Calculated properties

crystal	case	theory	remark	result
bare molybdenum(110)	reaction MoOCl4 → MoOCl3* + Cl* at a full inhibitor layer of acetic acid (bound by AcOH → C2H3O* + O* + ½ H2; 3.9 per nm²), at a gas pressure of 10 Pa, in a 1.54 nm² simulation cell	transition-state theory on optB88-vdW//r²SCAN+rVV10	not checked against measurements; from a constrained structure, not a true saddle; other bonds change too; with estimated vibrations	log10 of the reverse rate constant in s⁻¹ (400 °C) 3.3
bare ruthenium(0001)	reaction Ru(PhEt)(Et-chd) → Ru(PhEt)* + Et-chd* (Ru(PhEt)(Et-chd) = (1-ethyl-1,4-cyclohexadiene)(ethylbenzene)ruthenium), at a gas pressure of 10 Pa, in a 1.01 nm² simulation cell	transition-state theory on r²SCAN+rVV10	this method missed its lab check on sticking probabilities; a higher saddle may lie on the way	log10 of the reverse rate constant in s⁻¹ (250 °C) -12.3; log10 of the reaction probability per collision (250 °C) 0.0
bare TiN(100)	reaction [CH3O]* + Ru(dmbd)(CO)3 → [CH3O]Ru(dmbd)(CO)2* + CO (Ru(dmbd)(CO)3 = tricarbonyl(2,3-dimethylbutadiene)ruthenium) at a full inhibitor layer of trimethoxy(propyl)silane (bound by Si(nPr)(OMe)3 → SiC5H13O2* + CH3O*; 1.7 per nm²), 1.78 nm² cell, gas at 10 Pa	transition-state theory on r²SCAN+rVV10	not checked against measurements; with estimated vibrations	log10 of the reverse rate constant in s⁻¹ (250 °C) 5.0; log10 of the reaction probability per collision (250 °C) -24.6
bare W(110)	reaction Ta(NMe2)5 → Ta(NMe2)4* + NMe2* (Ta(NMe2)5 = pentakis(dimethylamido)tantalum) at a full inhibitor layer of bis(dimethylamino)dimethylsilane (bound by SiMe2(NMe2)2 → SiC4H12N* + C2H6N*; 1.3 per nm²), 1.48 nm² cell, gas at 10 Pa	transition-state theory on r²SCAN+rVV10	not checked against measurements; a product has no bond to the surface, and might desorb; the inhibitors move aside, over an unknown barrier; with estimated vibrations	log10 of the reverse rate constant in s⁻¹ (250 °C) -5.8
a-HfO<sub>2</sub> with a surface OH coverage of 6.7 per nm²	reaction O-H* + Hf(NEtMe)4 → O-Hf(NEtMe)3* + HNEtMe (Hf(NEtMe)4 = tetrakis(ethylmethylamido)hafnium) at a full inhibitor layer of trimethoxy(propyl)silane (bound by Si(nPr)(OMe)3 + H* → SiC5H13O2* + CH4O; 2.5 per nm²), less one molecule per cell,, at a gas pressure of 10 Pa, in a 1.19 nm² simulation cell	transition-state theory on optB88-vdW//r²SCAN+rVV10	not checked against measurements; one patch of a glass that a learned potential made; with estimated vibrations	log10 of the reverse rate constant in s⁻¹ (250 °C) 2.5; log10 of the reaction probability per collision (250 °C) -10.5
a-Al<sub>2</sub>O<sub>3</sub> with a surface OH coverage of 7.2 per nm²	reaction O-H* + PCl3 → O-PCl2* + HCl, at a gas pressure of 10 Pa, in a 1.11 nm² simulation cell	transition-state theory on HSE06-D3(BJ)//r²SCAN+rVV10	r2SCAN+rVV10 missed its lab check on sticking probabilities; a lower path may exist; one patch of a glass that a learned potential made; other bonds change too; the slab has a lower form	log10 of the reverse rate constant in s⁻¹ (250 °C) -5.8; log10 of the reaction probability per collision (250 °C) -5.8
bare Cu(111)	reaction HfCp(NMe2)3 → C11H22HfN3* + H* (by C-H scission; HfCp(NMe2)3 = (cyclopentadienyl)tris(dimethylamido)hafnium) at a full inhibitor layer of ethanethiol (bound by EtSH → C2H5S* + ½ H2; 6.1 per nm²), less one molecule per cell,, 1.48 nm² cell, gas at 10 Pa	transition-state theory on optB88-vdW//r²SCAN+rVV10	not checked against measurements; a product has no bond to the surface, and might desorb; the inhibitors move aside, over an unknown barrier; with estimated vibrations	log10 of the reverse rate constant in s⁻¹ (250 °C) 5.9